Computed values

- VFeNiZn (space group F-43m): r²SCAN net magnetization 0.00 μ_B/atom
- Eu(OH)Cl·2H2O (space group P21): r²SCAN+rVV10 (remark: the magnetic order is undecided) net magnetization 0.70 μ_B/atom
- Mg₂Ni₃CoO₆ (space group C2/m): r²SCAN+U net magnetization 0.25 μ_B/atom
- Fe₂RhIr (space group Fm-3m): r²SCAN net magnetization 0.00 μ_B/atom
- Cs₂AgWBr₆ (space group Fm-3m): r²SCAN+rVV10 net magnetization 0.00 μ_B/atom
- YCoSn (space group Pnma): PBEsol (remark: the magnetic order is undecided) net magnetization 0.00 μ_B/atom
- Cs₂NaAlF₆ (space group Fm-3m): r²SCAN+rVV10 net magnetization 0.00 μ_B/atom
- CrBS₃ (space group R-3c): r²SCAN net magnetization 0.00 μ_B/atom
- HfZrCo4 (space group F-43m): PBE net magnetization 0.31 μ_B/atom
- LiNi₂N (space group P4/mmm): r²SCAN (remark: the magnetic order is undecided) net magnetization 0.33 μ_B/atom
- Li₃CuFe₂O₆ (space group C2/m): r²SCAN+U net magnetization 0.00 μ_B/atom
- CsAlSnSe₃ (space group Cmc2₁): PBE net magnetization 0.00 μ_B/atom
- NaCr₅S₈ (space group P2/m): r²SCAN net magnetization 0.64 μ_B/atom
- LuBO3 (space group P212121): PBE net magnetization 0.00 μ_B/atom
- K₃Bi₂Br₉ (space group P321): r²SCAN+rVV10 net magnetization 0.00 μ_B/atom
- Cs2UCl6 (space group P-3m1): r²SCAN+rVV10 (remark: the magnetic order is undecided) net magnetization 0.22 μ_B/atom
- SrCaFe₂O₅ (space group Cm): r²SCAN+U net magnetization 0.00 μ_B/atom
- Li₅MgPbBi (space group R3m): HSE06 net magnetization 0.00 μ_B/atom
- SrGa₂Bi₂ (space group P6₃/mmc): r²SCAN net magnetization 0.00 μ_B/atom
- aluminum oxyhydroxide (AlO(OH)) (space group P2₁2₁2₁): r²SCAN net magnetization 0.00 μ_B/atom
- BeHfO3 (space group R-3c): r²SCAN net magnetization 0.00 μ_B/atom
- B2CN2 (space group R3m): r²SCAN net magnetization 0.00 μ_B/atom
- Yb₂NiSi (space group R3m): PBE net magnetization 0.00 μ_B/atom
- lanthanum vanadite (LaVO₃) (space group I4/mcm): r²SCAN+U net magnetization 0.00 μ_B/atom